Calculated properties

Crystal, Symmetry, System, Functional, Remark, Result
m-HfO2, -, "C substitutional on O (C(O)), O site, CN = 4 (Hf), d_avg = 2.20 Å, M = 1 μB (q = -1), 0 μB (q = -2)", hybrid DFT (HSE06), one charge is never the lowest (negative U); such energies were too low in their lab check, "vertical luminescence energy for conduction-band electron capture, initial defect charge -1 1.75 eV; optical ionization energy (vertical) for electron detrapping from charge -2 3.70 eV"
"methylated a-SiO2 slab modeling SiOCH, bearing 2.8 Si-CH3 groups and 1.4 OH groups per nm²", -, "reaction O-H* + SiMe2(NMe2)2 → O-SiMe2(NMe2)* + HNMe2 (SiMe2(NMe2)2 = bis(dimethylamino)dimethylsilane), 1.45 nm² periodic slab model", r2SCAN+rVV10, one patch of a glass that a learned potential made; the slab may have a lower form, final-state (FS) bond length of the new Si–O bond 1.64 Å
SiI4 surface species on a TaSi2(10-12) slab with silicon termination, -, -, rev-vdW-DF2, "some starts fell apart, so it may be short-lived", ΔZPE of adsorption 0.01 eV; net charge of the adsorbed species by Bader analysis -0.10 e; change in work function due to adsorption of one adsorbate per 1.53 nm² -0.39 eV; maximum harmonic vibrational wavenumber of the adsorbate 381 1/cm
4H-SiC, -, "Zr substitutional on C (Zr(C)), 4H polytype, C k site, charge state +1, 1 unpaired electron, Zr relaxed off-site, free-carrier scattering neglected, defect concentration 1×10²⁰ cm⁻³", r2SCAN + T-matrix and Boltzmann transport, this method missed its lab check on dopants that give free carriers; the defect's scattering is probably a little low; leaves out scattering by the defect's spin or reorientation, average inverse relaxation time for phonon-defect scattering at 2 THz (force-constant change ΔK only) 0.33 ns⁻¹; average inverse relaxation time for phonon-defect scattering at 3 THz (force-constant change ΔK only) 1.7 ns⁻¹; average inverse relaxation time for phonon-defect scattering at 4 THz (force-constant change ΔK only) 6.1 ns⁻¹; average inverse relaxation time for phonon-defect scattering at 6 THz (force-constant change ΔK only) 75 ns⁻¹; average inverse relaxation time for phonon-defect scattering at 8 THz (force-constant change ΔK only) 230 ns⁻¹; average inverse relaxation time for phonon-defect scattering at 12 THz (force-constant change ΔK only) 230 ns⁻¹
otherwise H-terminated Si(111), -, "band of the Si-H stretch of SiH bonded to three Si (one mode per cell) at the reacting site after the step SiH4(g) → SiH3* + H* (at two neighbouring top atoms (bare Si and bare Si)), slab model with a cell area of 1.2 nm²", DFT (PBEsol), "not checked against measurements; the product may have lower forms; rough, from few k-points", IR intensity per cell summed over both in-plane directions 0.6 km/mol
Co, No. 194, "B–vacancy complex, ferromagnetic, B with 12 Co neighbors", PBEsol on rescaled RPBE geometries, not checked against measurements, "vacancy trapping energy of interstitial boron neglecting zero-point energy (positive when trapping is favorable) 2.05 eV; B–vacancy binding energy (relative to interstitial B, positive for attraction, including RPBE zero-point energy) 2.15 eV"
"amorphous mixed oxide of indium, gallium and zinc in the atomic proportions 1:1:4", -, "O atom (bonded to 1 In and 2 Zn; 3.47 Å from the defect) at interstitial H (charge +1; as a hydroxyl; nearest metals Zn at 2.4 Å, Zn at 2.4 Å, Zn at 2.5 Å, Zn at 2.7 Å and Zn at 2.8 Å)", DFT (r2SCAN), such values missed their lab check; a learned potential made the glass, C_Q (e²qQ/h) of ¹⁷O 3.79 MHz; electric-field-gradient (EFG) asymmetry η 0.70
the reaction Si2H6* → 2 SiH3* on Mo(110) precovered with 2.9 (CH3)3CN per nm², -, 1.75 nm² cell, optB88-vdW//rev-vdW-DF2, "the same calculation in rev-vdW-DF2 missed its lab check on clean surfaces' barriers; it may split as it lands; the path may rise further; only an estimate, as no saddle converged", reaction barrier measured from the adsorbed reactant 0.28 eV
"amorphous mixed oxide of indium, gallium and zinc in the atomic proportions 2:2:1", -, "O atom (bonded to 3 In at 2.02 to 2.10 Å), defect-free quenched configuration #4", HSE06 on r2SCAN geometries, such values missed their lab check; a learned potential made the glass, C_Q (e²qQ/h) of ¹⁷O 4.53 MHz
reaction Cu(dmap)2* → Cu(dmap)* + dmap* on Cu(111), -, dmap: 1-dimethylamino-2-propoxide, RPBE//rev-vdW-DF2, the saddle has no imaginary mode on a rigid slab, reaction barrier measured from the adsorbed reactant 0.59 eV; saddle-point energy with respect to the gaseous reactant 0.62 eV
TiSi2, Cmcm, 0.2 at.% excess Ti, r2SCAN + dilute-defect thermodynamics, this method missed its lab check on diffusion in compounds; a lower path may exist, "Q_eff (Ti vacancy, ∥ c, 300 °C), formation plus migration 6.87 eV; Q_eff for c-axis diffusion via divacancies at 300 °C, E_f + E_m 5.06 eV; apparent activation energy for diffusion parallel to c by the Ti interstitial mechanism at 300 °C, formation and migration energies combined 5.54 eV"
bixbyite In2O3, Ia-3, "N on O's site, charge +3, 2 unpaired electrons, N relaxed off the site, no free-carrier scattering, 1e20 defects/cm³", PBEsol (partly with r2SCAN force constants) + T-matrix and Boltzmann transport, "the same calculation in r2SCAN missed its lab check on dopants that give free carriers; the defect's scattering is probably a little low; leaves out scattering by the defect's spin or reorientation; rough, as an atom is too loosely held to be harmonic", "κ_L (300 K, boundary MFP 20 nm) 2.92 W/mK; κ_L (300 K, boundary MFP 100 nm) 4.09 W/mK; κ_L (300 K, boundary MFP 1000 nm) 5.76 W/mK"
rutile-type TiO2 with 3 Te substituted for Ti per 8 formula units, -, "one quasi-random cell, stress-free, space group C2, the ideal rutile cell's axes a ≤ b, single domain at 0 K and fixed strain", DFT (PBEsol), "the same calculation in r2SCAN+rVV10 missed its lab check; the cell is polar, so this may be a frozen ferroelectric's response; undoped rutile TiO2 comes out much too soft", average static dielectric constant 61.1; total (electronic + ionic) dielectric constant along a 45.6; total (electronic + ionic) dielectric constant along b 45.6; static permittivity parallel to the c axis 92.2
inward O diffusion at Rh(100), -, "10.4 oxygen adatoms per square nanometer (6 per cell), all left on the surface but the most weakly bound, which moves from its best buried site no deeper than 2.15 Å to its best site 2.15 to 4.3 Å deep", BEEF-vdW + harmonic transition-state theory on rescaled rev-vdW-DF2 geometries and vibrations, "not checked against measurements; the layer reconstructs the surface, and other reconstructions may be lower", rate constant at 200 °C expressed as log₁₀(k/s⁻¹) -11.0; rate constant at 300 °C expressed as log₁₀(k/s⁻¹) -6.8; rate constant at 400 °C expressed as log₁₀(k/s⁻¹) -3.8
interstitial C solute at the symmetric Σ5 (210) grain boundary with tilt axis [001] in CsCl-structure NiAl, -, solute coverage 2.73 atoms/nm², LAK + Landauer transport, the same calculation in r2SCAN missed its lab check on pure metals' clean boundaries; may not be converged, excess specific resistance relative to the clean boundary -0.038 fΩ m²; area-normalized resistance 0.813 fΩ m²; R̄ 45.2 %; Landauer conductance per unit cross-sectional area 0.5558 ×10¹⁵ S/m²
gaseous ZrMe3, -, name: trimethylzirconium, CCSD(T)//ωB97X-D3(BJ), not checked against measurements, vertical IP 6.56 eV; adiabatic IP 6.34 eV; vertical EA 0.54 eV; EA_adiab 0.68 eV; anion vertical electron detachment energy (VEDE) 0.67 eV
"O-deficient, Y-doped monoclinic Hf0.5Zr0.5O2 (P21/c), 12.5% of cation sites holding Y and 3.12% of O sites empty for charge neutrality", -, "0% biaxial strain relative to the polar phase's (001) plane, lowest-energy orientation for this phase, one Hf14Zr14Y4O62 SQS cell", r2SCAN+rVV10, -, "average dynamical charge of Y, Born (transverse) 3.94 e; average dynamical charge of Hf, Born (transverse) 5.11 e; average dynamical charge of Zr, Born (transverse) 5.17 e; average dynamical charge of O, Born (transverse) -2.58 e"
the gas-phase dissociative ionization e⁻ + SnF2(OH)2 → SnF2(OH)⁺ + OH + 2 e⁻, -, -, r2SCAN-D4//ωB97X-D3(BJ), not checked against measurements, thermochemical threshold at 0 K 12.96 eV
a-InGaZnO4 (cooling rate 270 K/ps), -, "Ga atom (bonded to 4 O; 3.67 Å from the defect) at interstitial H (charge -1; as a hydroxyl; nearest metals Ga at 2.4 Å, In at 2.6 Å, In at 2.6 Å, Zn at 3.0 Å and Ga at 3.2 Å)", HSE06 on r2SCAN geometries, "such values missed their lab check; a learned potential made the glass; it may ionize in a larger cell; metals trap two of the electrons, and in HSE06 such forms are almost never as stable as charge +1; includes a lasting rearrangement of the glass", C_Q(⁷¹Ga) -10.9 MHz
clean InP (110), -, "reaction Ga (adatom) + In (top layer) → Ga (top layer) + In (adatom) (an adatom's exchange into the top layer), 1.47 nm² simulation cell", rev-vdW-DF2//r2SCAN+rVV10, not checked against measurements, reaction energy -0.43 eV; ΔE_r to the product at the lowest-energy site found -0.51 eV
gaseous Rh(NH2NH)Cl2, -, -, PW6B95-D3(BJ)//ωB97X-D3(BJ), -, singlet–triplet energy difference (triplet minus singlet) 29.5 kJ mol⁻¹
bare monoclinic WO3(001), -, "reaction SiMe3(NMe2) → SiMe3* + NMe2* (dissociative adsorption), 1.08 nm² cell", rev-vdW-DF2//r2SCAN+rVV10, r2SCAN+rVV10 missed its lab check on barriers; a structure isn't fully relaxed; the path was followed in a higher electronic state, activation energy for the back reaction 1.53 eV
CH3C(CH3)N* → CH3C(CH2)N* + H* on the Si-terminated (10-11) surface of hexagonal MoSi2, -, -, harmonic transition-state theory on r2SCAN+rVV10//rev-vdW-DF2, the same calculation in rev-vdW-DF2 missed its lab check on barriers, "log₁₀ of the forward rate constant k_f (s⁻¹) at 200 °C -0.5; log₁₀ of the forward rate constant k_f (s⁻¹) at 300 °C 1.7; log₁₀ of the forward rate constant k_f (s⁻¹) at 400 °C 3.3; common logarithm of the rate constant of the back reaction in s⁻¹ per site, at 300 °C and unit coverages 2.6"
Dy2O3, No. 206, H substitutional on O (H(O)), DD-RSH-CAM, -, H–Dy nearest-neighbour bond length for charge +1 2.32 Å; displacement of H from the lattice site in charge state +1 0.03 Å; H–Dy nearest-neighbour bond length for charge -1 2.29 Å; displacement of H from the lattice site in charge state -1 2.32 Å